Computed values

Formula, Method, Result
bilayer with HfSe2 on top of phosphorene, r2SCAN+rVV10 with HSE06 band edges, CBO (HfSe2 relative to phosphorene) -0.884 eV
MoSeS on PtSSe, r2SCAN+rVV10 with HSE06 band edges, CBO (MoSeS relative to PtSSe) -0.425 eV